At the r²SCAN+rVV10 level, Hg₃AsS₄Br in P6₃mc shows a binding energy per atom relative to free atoms of 2.40 eV atom⁻¹. At the r²SCAN+rVV10 level, CeNiC₂ in Amm2 shows a binding energy per atom relative to free atoms of 6.51 eV atom⁻¹. According to r²SCAN+rVV10, Li₂B₄O₇ in I4₁cd has a binding energy per atom relative to free atoms of 6.34 eV atom⁻¹. At the r2SCAN meta-GGA level, rock salt HfC shows a binding energy per atom relative to free atoms of 8.12 eV atom⁻¹. In experiments on it, the cohesive energy is 1510 kJ/mol (B1). According to r2SCAN meta-GGA, tolbachite (CuCl₂) has a binding energy per atom relative to free atoms of 2.92 eV atom⁻¹. As measured, CuCl2 (C2/m) has a cohesive energy of 2.85 eV per atom (heats of formation). According to r²SCAN+rVV10, hcp Cd in P63/mmc has a binding energy per atom relative to free atoms of 1.33 eV atom⁻¹. In the lab, it shows a cohesive energy of 1.16 eV per atom (sublimation energy). According to r²SCAN+rVV10, tetragonal LiLuF₄ has a binding energy per atom relative to free atoms of 5.67 eV atom⁻¹. According to AFQMC, rock salt NaF in Fm3̄m (single point on the r2SCAN geometry) has a binding energy per atom relative to free atoms of 4.01 eV atom⁻¹. In the lab, it shows a cohesive energy of 761 kJ/mol, or 3.94 eV per atom (heats of formation). At the r²SCAN+rVV10 level, AlI₃ in P2₁/c shows a binding energy per atom relative to free atoms of 2.76 eV atom⁻¹. As measured, it has a cohesive energy of 2.46 eV per atom (heats of formation). At the r²SCAN+rVV10 level, Ni₂B in I4/mcm shows a binding energy per atom relative to free atoms of 5.67 eV atom⁻¹. According to r2SCAN meta-GGA, InSb₂S₄Cl in C2/m has a binding energy per atom relative to free atoms of 3.15 eV atom⁻¹. According to r2SCAN meta-GGA, beta-MnS in F4̄3m has a binding energy per atom relative to free atoms of 4.21 eV atom⁻¹. In experiments on MnS (Fm-3m), the cohesive energy is 773.7 kJ/mol (298 K). According to diffusion Monte Carlo, 1T-PtS₂ (lattice parameters and atomic positions from r2SCAN+rVV10) has a binding energy per atom relative to free atoms of 4.10 eV atom⁻¹. In experiments on it, the cohesive energy is 4.25 eV per atom (heats of formation). According to r2SCAN meta-GGA, β-K₃AlF₆ has a binding energy per atom relative to free atoms of 4.57 eV atom⁻¹. According to r2SCAN meta-GGA, LuCo₃B₂ in P6/mmm has a binding energy per atom relative to free atoms of 5.59 eV atom⁻¹. According to r²SCAN+rVV10, millerite (NiS) in R3m has a binding energy per atom relative to free atoms of 4.47 eV atom⁻¹. Experiment gives it a cohesive energy of 4.12 eV per atom (millerite).